Calculations on the reaction Si$_3$H$_8$* → SiH$_3$SiH$_2$* + SiH$_3$* on Si-terminated tetragonal MoSi$_2$(112) precovered with 6.5 Br per nm² (surface cell area 1.24 nm²) with harmonic transition-state theory on rev-vdW-DF2 (remark: this method missed its lab check on clean surfaces' barriers; the surface itself rearranges; the layer rearranges into a higher form than its reference, and a lower one may exist; the layer has a lower arrangement that the search missed; the barrier may be too high, as the path starts above the reactants' lowest state) yield a log10 of the backward rate constant in site⁻¹ s⁻¹ at 300 °C and unit coverages of -2.4.

Calculations on a substrate-free Hf$_{0.5}$Zr$_{0.5}$O$_2$ film 2 cation layers thick, cut parallel to the (101) plane of the tetragonal P42/nmc crystal (indices based on a 3.6 × 3.6 × 5.2 Å unit cell, layered Hf/Zr ordering, 4 adsorbed H$_2$O per face, 45 Å² surface cell) with one-shot HSE06 on r2SCAN+rVV10 orbitals and geometries (remark: not checked against measurements; it may have no barrier to the lower form; only metastable) yield an E$_{rel}$ w.r.t. monoclinic P21/c bulk and H$_2$O(g) at 0 K of -23.9 meV per cation.

Calculations on the In–Ca complex (In$_\text{Ga}$–Ca$_\text{Ga}$) in α-gallium nitride (charge 0, spin 1/2, about C1 symmetry, nucleus: In with 4 N at 2.07 to 2.12 Å, part of the defect, 4.89 Å from the atom with the most spin) with PBEsol on HSE06 geometries yield a C$_Q$(¹¹⁵In) of -89.0 MHz and a N↑ − N↓ in the atom's Voronoi cell of 0.000 electrons.

Calculations on the ligand transfer F* + AlCl(CH3)2 → Cl* + AlF(CH3)2, which hands Cl to a top Zr atom (originally bonded to 5 F and 3 O; already with 2 Cl in place of as many F) on fluorinated monoclinic ZrO2(-111), with 18.0 F per nm² (1.33 nm² cell) with HSE06-D3(BJ)//r2SCAN+rVV10 (remark: r2SCAN+rVV10 missed its lab check on barriers; the starting surface has a lower form; the surface is metastable, as it has a lower form) yield an E(TS) − E(adsorbed state) of 0.85 eV, a ΔE$_{TS}$ (relative to the separated reactants) of -0.68 eV and a barrier for the reverse step, starting from the adsorbed products of 0.38 eV.

With DD-r2SCAN, we obtain for C on Al's site next to a vacancy of O in alpha-Al2O3 (R-3c) (net spin 0 μB at charge +3 and 1 μB at charge +2, in a metastable form at charge +2) (remark: it has rearranged away from the named sites; one charge is never the lowest (negative U); an unsure charge correction; such values missed their lab check) a relaxation energy in charge state +3, from the equilibrium geometry of charge state +2 of 1.85 eV, a Huang–Rhys factor S for relaxation in charge state +3 from the geometry of charge state +2 of 28, a ħΩ (charge +3, +3/+2 configuration coordinate) of 59 meV, a relaxation energy in charge state +2, from the equilibrium geometry of charge state +3 of 1.78 eV, a Huang–Rhys factor S for relaxation in charge state +2 from the geometry of charge state +3 of 27 and a ħΩ (charge +2, +3/+2 configuration coordinate) of 58 meV.

Calculations on the gas-phase insertion MoHCp(CO)3 + SiH2 → Mo(SiH3)Cp(CO)3 with transition-state theory with Eckart tunneling on PBE0-D3(BJ)//ωB97X-D3(BJ) (remark: the same calculation in ωB97M-V missed its lab check on rates; a lower saddle may exist; one step's saddle wasn't found in DFT; overstated, as the saddle lies below the reactants; may be far slower at low pressure) yield a log10 k$_{HPL}$ at 100 °C (k in cm³/molecule/s) of -9.4, a log10 k$_{HPL}$ at 200 °C (k in cm³/molecule/s) of -9.3, a log10 k$_{HPL}$ at 300 °C (k in cm³/molecule/s) of -9.3 and a log10 k$_{HPL}$ at 400 °C (k in cm³/molecule/s) of -9.2.

With G0W0@ωB97X-D3(BJ)//ωB97X-D3(BJ), we obtain for gaseous In(SiH3)3 (name: tris(silyl)indium) an ionization energy of occupied level 1, counted from the highest, degenerate levels grouped of 9.0 eV.

Calculations on an additional molybdenum atom in the amorphous WO$_3$ matrix (in charge state +6, mean value across supercells) with DD-PBE0 on r2SCAN geometries (remark: not checked against measurements; a learned potential made the glass; a saddle is unconfirmed; a lower path may be missing; the glass settles at the lowest site, which raises the barrier) yield a migration barrier over 10 Å from the lowest-energy site of 3.20 eV.